formula	functional	stretched N-H bond length in the TS geometry (bond breaking) [Å]	imaginary frequency of the transition state (magnitude, rigid slab) [cm⁻¹]	total net Bader charge of the adsorbed species in the TS geometry [e]	ZPE correction to the forward barrier [eV]
reaction Hf(N(CH3)2)3(NH2)* → Hf(N(CH3)2)3(NH)* + H* on Hf/N-terminated HfN(100)	rev-vdW-DF2	1.47	1366	-1.07	-0.21